| Formula | Case | Method | Si-Br separation at the saddle point (bond formed in the reaction) [angstrom] | Interatomic Br-H distance in the activated complex (bond cleaved by the reaction) [angstrom] | Lower bound on the imaginary frequency of the transition state [cm-1] |
|---|---|---|---|---|---|
| Si(100)-(2×1) slab fully Cl-capped at the dimers, one Cl per dimer atom | etch step (*Si)2(*SiCl)Si• + HBr(g) → (*Si)2(*SiCl)SiBr + H(g) (the dangling bond taking Br from HBr), 1.18 nm² supercell | r2SCAN+rVV10 | 2.32 | 1.92 | 349 |